When NbW3S8 in Pmm2 (-2.4% uniaxial strain along [001]) is calculated with PBE+D3(BJ), the longest S–X distance (X = first-shell neighbor) is 2.435 Å and the avg. transverse strain εT is 0.402 %.
We ran PBE+D3(BJ) on Sb2S3 in Pnma (-1.5% uniaxial strain along [010]) and found that its longest S–X distance (X = first-shell neighbor) is 2.663 Å and its avg. transverse strain εT is 0.511 %.
We ran PBE+D3(BJ) on demicheleite-(Cl) (BiClS) and found that its longest S–X distance (X = first-shell neighbor) is 2.717 Å.
We ran rev-vdW-DF2 on ordered GeS₀.₂₅Te₀.₇₅ in Pm (+2% uniaxial deformation along [001]) and found that its longest S–X distance (X = first-shell neighbor) is 2.585 Å and its avg. transverse strain εT is -0.105 %.
When HfO₄S₄W₃ in Cmmm (under biaxial strain of -1.5% in the (001) plane) is calculated with DFT (PBE), the longest S–X distance (X = first-shell neighbor) is 2.464 Å and the (001) out-of-plane strain is 1.341 %.
We ran PBE+D3(BJ) on HS₂Sc in Cmc2₁ (under biaxial strain of +1% in the (010) plane) and found that its longest S–X distance (X = first-shell neighbor) is 2.606 Å and its (010) out-of-plane strain is -1.295 %.
We ran r²SCAN+D3(BJ) on ordered W₀.₅Mo₀.₅SSe in Cm (under biaxial strain of +1.5% in the (100) plane) and found that its longest S–X distance (X = first-shell neighbor) is 2.426 Å and its (100) out-of-plane strain is -0.857 %.
When alpha-SSn in Pnma (-0.5% uniaxial deformation along [001]) is calculated with rev-vdW-DF2, the longest S–X distance (X = first-shell neighbor) is 2.699 Å and the avg. transverse strain εT is 0.148 %.
When BiS₄V in P2/m (under biaxial strain of +2% in the (100) plane) is calculated with PBE+D3(BJ), the longest S–X distance (X = first-shell neighbor) is 2.412 Å and the (100) out-of-plane strain is -1.538 %.
When La₄O₄S₃Te in Cm (under biaxial strain of +1% in the (100) plane) is calculated with DFT (PBE), the longest S–X distance (X = first-shell neighbor) is 2.448 Å and the (100) out-of-plane strain is -0.711 %.
When ordered Mg₀.₂₅Cd₀.₇₅S₀.₃₇₅Se₀.₆₂₅ in Cm (under biaxial strain of +1% in the (001) plane) is calculated with r2SCAN meta-GGA, the longest S–X distance (X = first-shell neighbor) is 2.586 Å and the (001) out-of-plane strain is -1.166 %.
When ordered PbS₀.₇₅Se₀.₂₅ in Pmmm (under biaxial strain of -1.2% in the (001) plane) is calculated with r2SCAN meta-GGA, the longest S–X distance (X = first-shell neighbor) is 3.018 Å and the (001) out-of-plane strain is 0.908 %.
We ran DFT (PBEsol) on NaS₂V in C2/m (under biaxial strain of +3% in the (001) plane) and found that its longest S–X distance (X = first-shell neighbor) is 2.452 Å and its (001) out-of-plane strain is -2.236 %.
We ran DFT (PBEsol) on Pd₃PtS₄Se₄ in P1̄ (under biaxial strain of +1.5% in the (001) plane) and found that its longest S–X distance (X = first-shell neighbor) is 2.393 Å and its (001) out-of-plane strain is -4.521 %.
When S₆Ta₂W in Cm (under biaxial strain of -2% in the (001) plane) is calculated with PBE+D3(BJ), the longest S–X distance (X = first-shell neighbor) is 2.445 Å and the (001) out-of-plane strain is 0.504 %.
When Zr2Sn2SSe7 in Cm (-4.5% biaxial strain in the (100) plane) is calculated with PBE+D3(BJ), the longest S–X distance (X = first-shell neighbor) is 2.708 Å and the (100) out-of-plane strain is 4.384 %.
We ran r2SCAN meta-GGA on S₈Ti₅Tl in C2/m (under biaxial strain of +2.4% in the (001) plane) and found that its longest S–X distance (X = first-shell neighbor) is 2.544 Å and its (001) out-of-plane strain is -2.278 %.
When ordered CdS₀.₆Se₀.₂Te₀.₂ in Imm2 (pressurized to 4 GPa) is calculated with DFT (PBE), the longest S–X distance (X = first-shell neighbor) is 2.534 Å and the volume strain εV is -6.899 %.
We ran DFT (PBEsol) on OSTa in Pmn2₁ and found that its longest S–X distance (X = first-shell neighbor) is 2.567 Å.
When HfPtS₄ in P2/m (under biaxial strain of -1% in the (100) plane) is calculated with PBE+D3(BJ), the longest S–X distance (X = first-shell neighbor) is 2.534 Å and the (100) out-of-plane strain is 0.865 %.
When Cd₇SSe₂Te₄ in Cm (under biaxial strain of -1.6% in the (001) plane) is calculated with DFT (PBE), the longest S–X distance (X = first-shell neighbor) is 2.632 Å and the (001) out-of-plane strain is 2.075 %.
When ordered Cd₀.₇₅Zn₀.₂₅S₀.₅Se₀.₅ in Pm (under biaxial strain of +2.4% in the (001) plane) is calculated with DFT (PBEsol), the longest S–X distance (X = first-shell neighbor) is 2.579 Å and the (001) out-of-plane strain is -2.012 %.
When NbS₈Ta₂V in Pmmm (under biaxial strain of -2% in the (001) plane) is calculated with DFT (PBEsol), the longest S–X distance (X = first-shell neighbor) is 2.460 Å and the (001) out-of-plane strain is 0.561 %.
When MoReS₃Se in Pm (under biaxial strain of +2% in the (001) plane) is calculated with PBE+D3(BJ), the longest S–X distance (X = first-shell neighbor) is 2.461 Å and the (001) out-of-plane strain is -1.142 %.
When Mo₂ReS₈W in Pmm2 (-0.75% uniaxial deformation along [001]) is calculated with PBE+D3(BJ), the longest S–X distance (X = first-shell neighbor) is 2.431 Å and the avg. transverse strain εT is 0.136 %.
We ran DFT (PBEsol) on Sr3Nb2S7 in C2/m (at 2 GPa) and found that its longest S–X distance (X = first-shell neighbor) is 2.449 Å and its volume strain εV is -2.403 %.
When ordered Cd₀.₈Hg₀.₂S in Imm2 (under biaxial strain of +2% in the (001) plane) is calculated with DFT (PBEsol), the longest S–X distance (X = first-shell neighbor) is 2.552 Å and the (001) out-of-plane strain is -3.047 %.
We ran r2SCAN meta-GGA on TiSn3S4Se4 in C2/m (+2.4% uniaxial strain along [001]) and found that its longest S–X distance (X = first-shell neighbor) is 2.617 Å and its avg. transverse strain εT is -0.575 %.
When FeSSeZn in Cm (under biaxial strain of +0.8% in the (001) plane) is calculated with DFT (PBE), the longest S–X distance (X = first-shell neighbor) is 2.368 Å and the (001) out-of-plane strain is -0.566 %.
When ordered Hf₀.₇₅Zr₀.₂₅Se₀.₇₅S₀.₂₅Te in Cm (+0.8% uniaxial deformation along [010]) is calculated with PBE+D3(BJ), the longest S–X distance (X = first-shell neighbor) is 2.555 Å and the avg. transverse strain εT is -0.155 %.
When MoCrO3S3 in Pm (at 3 GPa) is calculated with PBE+D3(BJ), the longest S–X distance (X = first-shell neighbor) is 2.142 Å and the volume strain εV is -15.84 %.
We ran DFT (PBEsol) on AgGaOS in Pmm2 (under biaxial strain of -3.6% in the (010) plane) and found that its longest S–X distance (X = first-shell neighbor) is 2.478 Å and its (010) out-of-plane strain is 3.714 %.